DFT results

V_SiH_2 complex near the SiO2/Si0.75Ge0.25(001) interface with the Si0.75Ge0.25 strained to Si, d_int = 0.9 Å (in Si0.75Ge0.25, from interface #1); HSE06 (remark: one site in one model); net spin moment (charge state +1) 1 μB; largest Hirshfeld spin of one atom, on Si (charge state +1) 0.49 μB
EtSH adsorbed on bare WC(0001), ending in W, coverage 1.14 per nm², reacted: split into C2H5S (on W) and H (on W), 1 S-H bond opened; rev-vdW-DF2 (remark: the same calculation in r2SCAN+rVV10 missed its lab check; other products may be lower); reactive adsorption energy from the gas (negative if exothermic) -3.61 eV
monoclinic ZrO2 (P21/c), La on Zr's site, net spin 1 μB at charge 0 and 0 μB at charge -1; HSE06 (remark: the same atoms are lower as another defect); transition level above valence band (0/-1) 0.77 eV; transition level below conduction band (0/-1) 4.52 eV
amorphous InGaZnO_x (In/Ga/Zn molar ratio 2/1/3), Zn atom (neighbours O at 1.89, 1.91 and 1.99 Å; H at 1.81 Å; nearest metal Ga at 2.96 Å; 1.8 Å from the defect) at an O vacancy holding one H (charge +1; as H on metal; the missing O was bonded to 2 In and 2 Zn; nearest metals Zn at 2.0 Å, In at 2.1 Å, In at 2.4 Å, Zn at 2.5 Å and Zn at 3.5 Å); r²SCAN (remark: not checked against measurements; a learned potential made the glass; without the cell's charged background, about 0.2 eV higher per unit of positive charge; with the core hole its sign may differ); initial-state Zn 1s binding-energy shift (relative to its element's mean in the defect-free film) 0.83 eV; initial-state Zn 1s binding-energy shift (relative to the same atom without the defect) 0.91 eV
O vacancy close to the GaAs(110)/HfO2 interface, depth 4.2 Å into a-HfO2 above interface 1, the upper GaAs(110) face, bonded to 4 Hf; HISS (remark: one site in one model; shallow levels aren't counted; the defect moves or rebonds away from this site; includes a wider rearrangement of the stack; a lower structure may be missing); stable charge with the Fermi level at the VBM of GaAs 2 e; stable charge with the Fermi level at the CBM of GaAs -1 e
hexagonal Hf (P6_3/mmc), Ni diffusion via vacancies, replacing hafnium, with a hafnium-site vacancy as its partner; PBEsol on r2SCAN geometries (remark: not checked against measurements); migration barrier (within the (001) plane) 0.71 eV; upper bound on the migration barrier (in all three dimensions) 0.78 eV; top of the highest hop in which the guest moves (above the lowest guest-vacancy pair) 0.71 eV; solute-vacancy binding energy (positive if they attract) 0.09 eV
hafnon (HfSiO4), Ni replacing Hf (Ni_Hf), charge -2, spin 1, about C2v symmetry, nucleus: Hf with 8 O at 2.06 to 2.31 Å, 3.43 Å from the atom with the most spin, mean of 2 alike; PBEsol on HSE06 geometries (remark: hardly checked against measurements for such a metal; the isotropic part lacks core polarization); isotropic ¹⁷⁷Hf hyperfine coupling a -1.64 MHz; axial ¹⁷⁷Hf hyperfine coupling b (A∥ = a + 2b) 0.13 MHz
InGaZnO4 in a low-density amorphous state at 4.75 g/cm³, O atom (bonded to 1 In and 3 Zn; 2.73 Å from the defect) at two interstitial H from a split H2 (charge 0; as one H on metal and a hydroxyl; the metals nearest to either H are Zn at 1.9 Å, In at 1.9 Å, Ga at 2.4 Å, In at 2.5 Å and Zn at 3.2 Å); r²SCAN (remark: not checked against measurements; a learned potential made the glass; with the core hole its sign may differ); initial-state O 1s binding-energy shift (relative to its element's mean in the defect-free film) 0.20 eV; initial-state O 1s binding-energy shift (relative to the same atom without the defect) -0.27 eV
non-crystalline Ga-Zn oxide of metal composition Ga:Zn = 5:1, O atom (bonded to 2 Ga and 2 Zn at 1.89 to 2.11 Å), quenched, defect-free, sample ID 8; r²SCAN (remark: such values missed their lab check; a learned potential made the glass); quadrupole coupling C_Q of ¹⁷O 3.51 MHz; field-gradient asymmetry η 0.80
Ti(N(CH3)2)4 adsorbed on the silicon/titanium-terminated (0001) face of Ti5Si3; RPBE//rev-vdW-DF2 (remark: the same calculation in rev-vdW-DF2 missed its lab check); adsorption energy (negative if bound) -0.52 eV; formation energy (against Ti(s), CH4(g), NH3(g) and H2(g)) 7.21 eV
ZnSe (space group F-43m) doped with I to 1.4×10²¹ cm⁻³ (6.25% substitution of Se), periodic neutral impurities, r2SCAN lattice of the undoped host, spin-orbit coupling neglected; r²SCAN (remark: not checked against measurements); dopant scattering potential for electrons (rms matrix element times cell volume, between states 1.11 Å⁻¹ apart and 1.25 eV from the band edge) 29 eV Å³
H/Si(100)-(2×1) at 1 ML coverage (one H on each dimerized Si), band of the rock of CH3 bonded to C (mixed with the rock of CH2 bonded to two C; rock of CH2 bonded to C and Si; one mode per cell) at the reacting site after the step Si-H* + Si(nPr)(OMe)3 → Si-Si(nPr)(OMe)2* + MeOH, cell area 1.2 nm²; r2SCAN+rVV10 (remark: the product may have lower forms); share of the named motion in the band 24 %
reaction Rh(CH2CHCHCH2)(Cp)* → Rh(cyclo[CCHCHCHCH])(CH2CHCHCH2)* + H* on Rh(111) precovered with 12.7 H per nm², surface cell area 1.57 nm²; harmonic transition-state theory on RPBE//rev-vdW-DF2 (remark: an adsorbate's ring lies on the surface, and has nearly left its metal; an adsorbed state may be short-lived; the barrier may be too high, as the path starts above the reactants' lowest state; may be too fast, as any rise to the separated fragments isn't counted; the reactant is unbound in this method, so this means little); log10 of the forward rate constant in s⁻¹ (200 °C) 5.5; log10 of the forward rate constant in s⁻¹ (300 °C) 7.1; log10 of the forward rate constant in s⁻¹ (400 °C) 8.3
non-crystalline In-Ga oxide of metal composition In:Ga = 2:1, O atom (bonded to 2 In and 1 Ga; 2.80 Å from the defect) at interstitial H (charge -1; as H on metal; nearest metals In at 1.8 Å, In at 2.0 Å, Ga at 2.7 Å, In at 3.5 Å and In at 3.6 Å); r²SCAN (remark: such values missed their lab check; a learned potential made the glass; usually not the lowest form at this charge; includes a lasting rearrangement of the glass); quadrupole coupling C_Q of ¹⁷O 3.87 MHz; field-gradient asymmetry η 0.79
reaction Al(N(CH3)2)3I* → Al(N(CH3)2)3* + I* on Al/Cu-terminated θ-CuAl2(101); optB88-vdW//rev-vdW-DF2 (remark: the same calculation in rev-vdW-DF2 missed its lab check); activation barrier from the adsorbed reactant 0.57 eV
near-interface O vacancy in polar-face SiO2/4H-SiC interface model 3, 2.3 Å into amorphous SiO2 from interface 2 (C face, (000-1), of 4H-SiC), site bonded to 2 Si; TASK (remark: one site in one model; the same calculation in HSE06 missed its lab check); effective correlation energy U (charge +1) -1.01 eV